Calculated properties

When the wet chemical oxidation of the Al-Sb bond in AlSb (cluster model Al(OH)2(H2O)-SbH2) by aqueous H2O2 (1 M etchant, +3 explicit H2O, multi-step oxidation) is calculated with ωB97M-V/SMD//B3LYP-D4 (remark: this method missed its lab check; includes the metal's uptake of water; the metal may hold too few waters), the electronic energy of the second transition state relative to the separated reactants (H transfer) is -27.7 kJ/mol and the electronic energy of the third transition state relative to the separated reactants (Sb-O forms, Al-Sb breaks, O-O breaks and H transfer) is -28.4 kJ/mol.

When the aqueous scission of the silicon–oxygen bond in Si(OH)2F-OSi(OH)3 (a molecular model for SiO2) by H3PO4 in the presence of H3O⁺ (1 M pre-complexed etchant, +3 explicit H2O, associative route) is calculated with ωB97M-V/SMD//B3LYP-D4 (remark: this method missed its lab check), the electronic energy of the second transition state relative to the separated reactants (H transfer) is -21.6 kJ/mol, the electronic energy of the second intermediate relative to the separated reactants (adduct) is -31.7 kJ/mol and the electronic energy of the third transition state relative to the separated reactants (Si-O breaks) is -29.4 kJ/mol.